DFT results

SrSb2O2(CO3)2 in Ccc2 was studied in r²SCAN, where its calculated band gap equals 3.47 eV.
I$_2$KNaO$_6$ in Pc, monoclinic (start: r²SCAN) was studied in GW (G0W0@r2SCAN), where its calculated band gap equals 5.39 eV.
Within HSE06, CO$_6$Pb$_2$Se in R3m, rhombohedral is found to have a calculated band gap of 4.49 eV.
HfTh in Pnma, orthorhombic was studied in r²SCAN, where its calculated band gap equals 0.00 eV.
O$_6$OsPbTl$_2$ in R-3, rhombohedral was studied in HSE06, where its calculated band gap equals 0.56 eV.
Within HSE06, AgLiS$_4$Y$_2$ in P2/m, monoclinic is found to have a calculated band gap of 2.68 eV.
IBrCl2 in P-1 was studied in HSE06, where its calculated band gap equals 2.28 eV.
F$_2$Na$_2$O$_5$Ta$_2$ in I4$_1$md, tetragonal was studied in HSE06, where its calculated band gap equals 5.42 eV.
Bi$_2$NbO$_8$Ta in C2, monoclinic was studied in DD-r2SCANH with spin-orbit coupling, where its calculated band gap equals 3.84 eV.
Within HSE06, LiAuF4 in I4/mcm is found to have a calculated band gap of 3.90 eV.
BiSnCs2As in No. 12 was studied in HSE06, where its calculated band gap equals 1.16 eV.
Within HSE06, O$_2$Se in P2$_1$2$_1$2$_1$, orthorhombic is found to have a calculated band gap of 4.80 eV.
Within DD-r2SCANH with spin-orbit coupling, ClCsI$_2$Sn in Pmc2$_1$, orthorhombic is found to have a calculated band gap of 1.51 eV.
Within r²SCAN, LaNi$_4$Si in P-6m2, hexagonal is found to have a calculated band gap of 0.00 eV.
Within GW (G0W0@r2SCAN), CaO$_4$Rh$_2$ in Pmmn, orthorhombic is found to have a calculated band gap of 2.69 eV.
Within r²SCAN, Chevrel phase InMo$_6$Se$_8$ in R-3, rhombohedral is found to have a calculated band gap of 0.00 eV. Measurements on it find a band gap of 0 eV (Mo6PbS8 type, a metal, no gap).